DFT results

crystal	case	theory	remark	Ir-Br separation at the saddle point (bond formed in the reaction) [Å]	Ir–Br distance at the saddle point, shorter of two bonds broken by the reaction [Å]	Ir-Br distance at the transition state, a bond that the reaction breaks, longer of two [Å]	lower bound on the barrier's imaginary frequency along the reaction coordinate at the transition state [cm^-1]
Ir(111) with 3.9×10¹⁴ cm⁻² Br adsorbed on the terrace	etch step *IrBr2 + *Br → IrBr3(g) (the Ir is an adatom, and takes Br from the terrace), 1.02 nm² cell	r2SCAN+rVV10	the saddle may be that of another motion	3.70	3.26	3.39	36